{"compound": "KCr7O12", "space_group": "R-3", "method": "r2SCAN meta-GGA", "remark": "the magnetic order is undecided", "highest magnetic moment on any atom [Bohr magnetons]": 2.52, "saturation magnetic polarisation Js [T]": 1.13, "spin polarization ratio at the Fermi energy (absolute value) [%]": 100, "energy of the lowest non-ferromagnetic order relative to the ferromagnetic state [meV per magnetic atom]": 2}
{"compound": "CaGe3Se4", "space_group": "Cc", "method": "B3LYP", "formation energy [eV atom⁻¹]": -0.74}
{"compound": "TlGeTe2", "space_group": "P21/c", "system": "(110) surface plane", "method": "r²SCAN+rVV10", "surface energy per unit area [J/m2]": 0.20}
{"compound": "PbBiTe4", "space_group": "R-3m", "system": "temperature: 600, bands: hse06, carriers: holes, doping: 19", "method": "strained cells' levels (r²SCAN, without spin-orbit coupling)", "deformation potential constant for holes [eV]": 3.0}